DFT results

Calculations on the reaction Ru(cymene)(chd)* → Ru(chd)* + cymene* on Ru(0001) (chd: 1,3-cyclohexadiene, cymene: p-cymene) with r²SCAN+rVV10//rev-vdW-DF2 (remark: this method puts whole depositions too far uphill) yield a reaction energy (each species adsorbed separately) of -2.80 eV.
With r²SCAN+rVV10//rev-vdW-DF2, we obtain for CH2N(a) → HCN(a) + H(a) on the Mo(111) facet (remark: not checked against measurements) a reaction energy (each species adsorbed separately) of -0.58 eV.